Calculations on an O atom (neighbours Zn at 1.94 Å (which has 4 O), In at 2.07 Å (5 O), In at 2.19 Å (6 O), Ga at 2.32 Å (5 O)) in In-Ga-Zn oxide (amorphous, 2:1:1 metal atomic ratio) (defect-free quenched configuration #1, spectral broadening 1 eV, measured ZnO peak used as the energy calibration standard) with r2SCAN with half a core hole (remark: such values missed their lab check; a learned potential made the glass) yield a photon energy at which the O K-edge absorption cross section first reaches 0.25 Mb of 531.51 eV, an E_centroid (O K-edge XAS, 528–548 eV) of 538.57 eV, an O K-edge XANES peak energy (peak 1 of 3) of 534.0 eV, an energy of the 2nd of 3 peaks in the O K-edge XANES of 538.0 eV and a position of the 3rd of 3 oxygen K-edge X-ray absorption peaks of 540.4 eV. With HSE06 hybrid DFT, we obtain for zinc-site rhenium in OZn (remark: spin-orbit coupling matters here, and is left out; less sure for a partly filled d or f shell; a charge may not be stable; the host's gap may be too narrow) a (+4/+3) defect level above the top of the valence band of 0.04 eV and a (+4/+3) defect level below the bottom of the conduction band of 2.51 eV. Calculations on the reaction Rh(CH3CH(CH2)CH3)(CO)2* → Rh(CH3C(CH2)CH3)(CO)2* + H* on Al/Rh-terminated RhAl(110) with rev-vdW-DF2 (remark: this method puts whole depositions too far uphill) yield a ΔE_r (each adsorbed species calculated separately) of -0.82 eV. With r2SCAN meta-GGA, we obtain for interstitial H in amorphous In-Ga-Zn oxide (In:Ga:Zn = 3:1:1) (mean over O sites bonded to 1 In + 2 Zn) (remark: a learned potential made the glass; not checked against measurements) an energy offset from the mean O site, q = +1 of -0.40 eV. Calculations on a vacant silicon site in hafnon (HfO4Si) (charge -1, spin 1/2, about C1 symmetry, nucleus: O with 1 O at 1.31 Å, part of the defect and with the most spin) with HSE06 hybrid DFT yield a smallest-magnitude principal value of the ¹⁷O hyperfine tensor of 55.7 MHz, a ¹⁷O A-tensor eigenvalue of intermediate magnitude of 57.5 MHz, an oxygen-17 hyperfine interaction tensor eigenvalue farthest from zero of -294 MHz and a core-polarisation term of the isotropic ¹⁷O HFCC of 97.4 MHz. Calculations on an O atom (bonded to 4 In; 3.65 Å from the defect) at an O vacancy (charge +2; the missing O was bonded to 3 In and 1 Ga; nearest metals Ga at 1.9 Å, In at 2.3 Å, In at 2.5 Å, In at 2.5 Å and In at 3.4 Å) in In-Ga-O in the amorphous phase (In:Ga at. ratio 3:1) with r2SCAN meta-GGA (remark: such values missed their lab check; a learned potential made the glass; includes a lasting rearrangement of the glass) yield an electric quadrupole coupling constant C_Q of the O-17 nucleus of 1.60 MHz and a η (EFG) of 0.55. With HSE06 hybrid DFT, we obtain for Cr adatom on a freestanding h-BN monolayer (remark: such sites, shapes and spins missed their lab check) a total spin moment, charge state -1 of 5 Bohr magnetons, a shortest Cr–B interatomic distance at charge -1 of 4.16 Å and a Bader partial charge on the Cr atom, cell charge -1 of -0.71 e. Calculations on the Nb + Mo system (two neutral atoms in free space) (lowest-lying state found, rV(r)/(Z_1Z_2) in atomic units) with scalar-relativistic r2SCAN (remark: not checked against measurements) yield a ratio of the interatomic potential to the unscreened nuclear Coulomb repulsion at 0.7 Å of 0.0238, a ratio of the interatomic potential to the unscreened nuclear Coulomb repulsion at 0.8 Å of 0.0164, a ratio of the interatomic potential to the unscreened nuclear Coulomb repulsion at 0.9 Å of 0.0110, a ratio of the interatomic potential to the unscreened nuclear Coulomb repulsion at 1 Å of 0.00724, a ratio of the interatomic potential to the unscreened nuclear Coulomb repulsion at 1.1 Å of 0.00470 and a ratio of the interatomic potential to the unscreened nuclear Coulomb repulsion at 1.2 Å of 0.00299. With r2SCAN ΔSCF on r2SCAN+rVV10 geometries, we obtain for a surface Ir atom (bonded to 9 Ir, and to N of the adsorbate; 0.2 Å above the adsorbate-free surface's top heavy atom) beside intact adsorbed SiMe3(NMe2) on clean Ir(111) (areal coverage of 0.98 per square nanometer) (remark: its lab check passed, but had no case like this) an Ir 4f7/2 BE (vs. E_F, one-point calibration to experiment) of 60.55 eV, an Ir 4f7/2 relative binding energy (substrate line set to zero) of -0.26 eV, a ΔBE_initial(Ir 4f7/2) vs. substrate peak of -0.31 eV and a final-state (screening) contribution to the Ir 4f7/2 binding energy shift from the substrate line of 0.05 eV. With r2SCAN meta-GGA, we obtain for Sn substituting for Si at the (111) coherent twin boundary in cubic CSi (F-43m) (twinned by rotation, not reflection, net charge 0) a QTAIM charge of Sn in the site adjacent to the fault plane of 1.60 e, a shortest interatomic distance from Sn at the site adjacent to the fault plane (closest site) of 2.091 Å, a tin Bader net charge away from the fault (bulk-like site) of 1.61 e, a Sn nearest-neighbour distance far from the fault plane of 2.089 Å and a relaxation volume far from the fault of 9.7 Å^3. Calculations on La-doped m-HfO2 (P21/c), 12.5 cat% La, with 3.12% compensating O vacancies (lattice-matched to the polar phase's (001) plane under 0% biaxial strain, own minimum-energy orientation, cation disorder from a single Hf28La4O62 SQS) with DFT (PBEsol) (remark: not checked against measurements) yield a mean static k value at fixed strain of 19.2, a static κ normal to the film at fixed strain, long axis out-of-plane, 2-fold axis in-plane of 16.9, an orientationally averaged ε_∞ of 4.91, a smallest principal static relative permittivity, strain-clamped of 16.7, an intermediate principal value of the clamped static dielectric tensor of 20.0 and an ε_max^S (static, largest principal value) of 20.9. Calculations on wurtzite GaN with Ca on 25% of the cation sites and Ge on 25% of the cation sites (stress-free, one quasi-random Ga24Ca12Ge12N48 cell) with DFT (PBEsol) (remark: not checked against measurements) yield a cell length a of 3.326 Å and a c-axis length of 5.285 Å. Calculations on an isolated pair of neutral Kr and Pt atoms (lowest electronic state found) with scalar-relativistic r2SCAN yield a HOMO energy at 0.35 Å of -3.36 eV, a HOMO energy at 0.4 Å of -4.19 eV, a HOMO energy at 0.45 Å of -3.81 eV, a HOMO energy at 0.5 Å of -3.73 eV, a HOMO energy at 0.6 Å of -3.22 eV and a HOMO energy at 0.7 Å of -3.26 eV. With optB88-vdW//r2SCAN+rVV10, we obtain for dicarbonyl(cyclopentadienyl)(ethyl)ruthenium adsorbed on a full inhibitor layer of (dimethylamino)trimethylsilane (bound by SiMe3(NMe2) + H* → SiC3H9* + C2H7N; 2.8 per nm²), less one molecule per cell, on amorphous SiO2 with 4.1 OH per nm² (1.45 nm² cell) (remark: not checked against measurements; one patch of a glass that a learned potential made; the slab has a lower form) a non-dissociative adsorption energy (negative if bound) of -0.95 eV. With DD-PBE0, we obtain for H interstitial in amorphous In-Ga-Zn-O (In:Ga:Zn = 2:2:1) (sample #3 (168 atoms), Fermi level at the CBM, relative to ½H2) (remark: a learned potential made the glass; the activation energy is too high, to judge by measurements) a combined formation (lowest) and long-range migration energy, E_f + E_b, in the +1 charge state of 0.73 eV. Calculations on beryllium-site copper in wurtzite BeO (P63mc) with G₀W₀@r2SCAN + r2SCAN relaxation energies (remark: less sure for a partly filled d or f shell; the host's gap may be too narrow; not converged with the cell's size; not checked against measurements) yield an acceptor ionization energy (0/−1) of 5.41 eV. With r2SCAN+rVV10, we obtain for a Si dangling bond (backed by three Si, a centre of the Pb family) near the interface of Si2N2O on (001) silicon (0.8 Å into the Si from interface 1, total charge 0, reaction: Si-H + H2O → Si-OH + H2) (remark: one path at one site in one model; the bonds that change differ from those named; not checked against measurements) an initial-state energy relative to the isolated neutral passivated site and gas-phase H2O of -0.23 eV, a transition-state energy relative to the isolated neutral passivated site and gas-phase H2O of 1.81 eV and an energy of the final configuration relative to an isolated uncharged passivated centre and one H2O molecule in vacuum of -0.47 eV. Calculations on interstitial chlorine in SeZn with G₀W₀@r2SCAN + r2SCAN relaxation energies (remark: a lower state may be missing; the host's gap may be too narrow; not converged with the cell's size; not checked against measurements) yield a (+1/−1) defect level above the top of the valence band of 1.39 eV. With unimolecular rate theory on r2SCAN-D4//PBE0-D3(BJ), we obtain for gaseous AlCl (at 10 Pa with 100 Pa N2 as the bath gas) (remark: the same calculation in ωB97M-V missed its lab check on main-group rates) a log10 of the upper limit to the total single-step unimolecular decomposition rate in s⁻¹ at 100 °C of -62.7, a log10 of the upper limit to the total single-step unimolecular decomposition rate in s⁻¹ at 200 °C of -48.0, a log10 of the upper limit to the total single-step unimolecular decomposition rate in s⁻¹ at 300 °C of -38.5 and a log10 of the upper limit to the total single-step unimolecular decomposition rate in s⁻¹ at 400 °C of -31.8. Calculations on a Zn atom (neighbours O at 1.87, 1.94 and 2.02 Å; nearest metal Ga at 2.63 Å; 1.96 Å from the defect) at an O vacancy (charge +1; the missing O was bonded to 2 In, 1 Ga and 1 Zn; nearest metals Ga at 1.8 Å, Zn at 2.0 Å, In at 2.5 Å, In at 3.0 Å and Ga at 3.5 Å) in In-Ga-Zn oxide (amorphous, 5:1:3 metal atomic ratio) with r2SCAN meta-GGA (remark: a learned potential made the glass; this form is never the stable one in HSE06) yield a site-projected s spin magnetisation (PAW sphere) of 0.028 electrons, an α minus β p-electron population in the atom's PAW sphere of 0.054 electrons and a l = 2 spin population in the atom's PAW augmentation sphere of 0.023 electrons. Calculations on the F⁻ + MnF3⁺ ion-pair channel of gas-phase MnF4 under electron impact with ωB97M-V//ωB97X-D3(BJ) (remark: not checked against measurements) yield a thermodynamic energy threshold E_thr at 0 K of 10.85 eV. With r2SCAN ΔSCF on r2SCAN+rVV10 geometries, we obtain for a Si atom (in H5NSi3; bonded to 2 H and N, and to 3 Co of the surface; one of 2 alike) of reacted trisilylamine (split into H8NSi3 (on Co) and H (on Co)) on bare Co(0001) (coverage 1.19 per nm²) (remark: its lab check passed, but had no case like this; other products may be lower) a Si 2p3/2 BE (vs. E_F, one-point calibration to experiment) of 100.03 eV. Calculations on hafnium-site cobalt in monoclinic HfO4Zr (Pc) (μ_tot(q = +1) = 4 μB, μ_tot(q = 0) = 5 μB, q = +1 in a metastable atomic configuration) with DD-r2SCAN (remark: the same atoms are lower as another defect; may be a broken-symmetry spin state; such values missed their lab check) yield a ħω_eff, charge state q = +1, along the +1/0 configuration coordinate of 27 meV, a lattice relaxation energy in charge state 0, starting from the relaxed structure of charge state +1 of 1.30 eV, a S_HR in charge state 0, from the geometry of charge state +1 of 38, a ħω_eff, charge state q = 0, along the +1/0 configuration coordinate of 29 meV and a full width at half maximum of the emission band at 0 K for electron capture at charge +1 of 0.54 eV. With HSE06 hybrid DFT, we obtain for helium hopping between interstitial positions in bixbyite In2O3 (path: the lowest for long-range travel, charge 0) (remark: not checked against measurements) a lowest eigenvalue of the saddle-point elastic dipole tensor relative to the orientation-averaged ground state (positive for lattice expansion) of -0.8 eV, a second-largest eigenvalue of the migration dipole tensor P_sad − ⟨P_gs⟩, ground state averaged over its orientations, positive sign for dilation of 3.7 eV and a max. principal value of the migration dipole tensor, transition state minus orientational average of the ground state (> 0 for expansion) of 5.0 eV.